Computed values

When Mg2ScN [R-3m] (on the lattice of Mg2InN) is calculated with PBEsol, the elastic modulus C$_{44}$ is 20.12 GPa, the Poisson's ratio (Voigt–Reuss–Hill average) is 0.319, the aggregate compressional wave velocity V$_{P}$ is 6.409 km/s, the v$_{t}$ (polycrystal) is 3.304 km/s and the elastic-constant Debye temperature T$_{D}$ is 429.9 K.

We ran PET-OMat-S (machine-learned potential) on tetragonal Li$_{5}$PTe [P4/mmm, No. 123] and found that its elastic modulus C$_{44}$ is 42.84 GPa, its Poisson's ratio (Voigt–Reuss–Hill average) is 0.168, its aggregate compressional wave velocity V$_{P}$ is 5.167 km/s, its v$_{t}$ (polycrystal) is 3.263 km/s and its elastic-constant Debye temperature T$_{D}$ is 415.1 K.